Calculated properties

RPBE//r2SCAN+rVV10 run on otherwise clean GaN(10-10), one Sc in the nearest like top site (not bonded to the site), reaction CH3* + H* → CH4(g) (recombinative desorption) at two bonded surface atoms (Ga-CH3 and N-H), 1.32 nm² supercell (remark: not checked against measurements) finished: ΔE to the non-interacting products (reaction energy) = 1.10 eV, ΔE_r to the adsorbed product state, prior to desorption = 1.00 eV, product desorption energy = 0.10 eV
r2SCAN+rVV10 run on otherwise clean GaN(10-10), one Si in the nearest like top site (not bonded to the site), reaction CH3* + H* → CH4(g) (recombinative desorption) at two bonded surface atoms (Ga-CH3 and N-H), 1.32 nm² supercell (remark: not checked against measurements) finished: ΔE to the non-interacting products (reaction energy) = 1.67 eV, ΔE_r to the adsorbed product state, prior to desorption = 1.39 eV, product desorption energy = 0.28 eV
rev-vdW-DF2 run on scission of surface-bound CCHCHCO into surface-bound CHCHC and CO on Ir(100) (remark: not checked against measurements) finished: reaction energy for separately adsorbed reactants and products = -0.69 eV
ωB97M-V//r2SCAN+rVV10 run on bixbyite-structure In2O3(111) fluorinated to 3.4 F per nm², ligand transfer F* + Hacac → acac* + HF, which hands acac to a top In atom (originally bonded to 3 O and 3 F), 1.78 nm² supercell (remark: not checked against measurements; the ligand ends on another atom) finished: energy of the separated products relative to the most strongly bound state found = 1.12 eV
HSE06-D3(BJ)//r2SCAN+rVV10 run on unmodified (001) face of monoclinic-phase ZrO2, etch step SF4(g) → 2 F (each on 2 Zr) + SF2 (on 1 O), with the surface's Zr-O parted (SF4 breaking its S-F bond), 1.07 nm² supercell (remark: not checked against measurements; the surface is metastable, as it has a lower form) finished: E(product) − E(separated reactants) = -5.18 eV
r2SCAN on r2SCAN+rVV10 geometries run on amorphous InGaZnO4 network, reaction Zn-O + H2 → Zn-H + H-O of one molecule with one Zn-O bond, Zn–O scission at a site chosen as representative, 1.99 Å bond, target Zn bound to 4 O, leaving-group O shared by 3 Zn and 1 In at 107°, 108° and 126° to the cleaved bond (remark: the same calculation in r2SCAN+rVV10 missed its lab check on reaction energies; a learned potential made the glass; other bonds change too; the search is unsure in glasses with a metal; reducing the cations instead may be far more favourable) finished: Δ_rE relative to the infinitely separated molecule and glass, negative if exoergic = 1.38 eV
HSE06-D3(BJ)//r2SCAN+rVV10 run on hydroxylated wurtzite ZnO(0001), with 5.6 bridging OH per nm², reaction OH* + N2H4 → NHNH2* + H2O (surface group's replacement), 1.08 nm² cell (remark: not checked against measurements; the polar slab has an unscreened field; the product isn't quite the equation's) finished: reaction energy ΔE, separated reactants → separated products = -0.30 eV, reaction energy from separated reactants to adsorbed products, before desorption = -1.43 eV, product desorption energy = 1.12 eV
rev-vdW-DF2//r2SCAN+rVV10 run on Si (001) 2x1 (clean surface), reaction Si3H8(g) → SiH(SiH3)2* + H* (dissociative adsorption) at facing atoms of two dimer rows (bare Si and bare Si), cell area 2.36 nm² (remark: not checked against measurements; a state with two lone dangling bonds may have a lower, spin-polarized form) finished: energy of reaction from isolated reactants to product = -2.09 eV